Calculated properties

- clean Si(001)-2×1, reaction SiHCl3(g) → SiCl3* + H* (dissociative adsorption; SiCl3 goes to the Ge atom and H to the Si atom) at neighbouring atoms of two dimers in one row (bare Si and bare Ge), 2.36 nm² cell: r²SCAN+rVV10 R(Si-Ge) in the transition-state geometry, new bond 2.81 angstrom, R(H-Si) in the transition-state geometry, new bond 1.88 angstrom, d(Si–H) at the TS (bond cleaved) 1.60 angstrom, lower bound on the imaginary frequency of the transition state 86 cm-1
- otherwise hydrogen-terminated Ge(001) 2x1 surface, reaction Si2H6(g) → SiH3* + SiH3* (dissociative adsorption) at the two atoms of one dimer (bare Ge and bare Ge), 2.56 nm² supercell: r²SCAN+rVV10 distance between Si and Ge at the transition state, the shorter of two bonds the reaction forms 2.83 angstrom, distance between Si and Ge at the transition state, the longer of two bonds the reaction forms 3.43 angstrom, R(Si-Si) in the transition-state geometry, bond broken 2.48 angstrom, lower bound on the imaginary frequency of the transition state 108 cm-1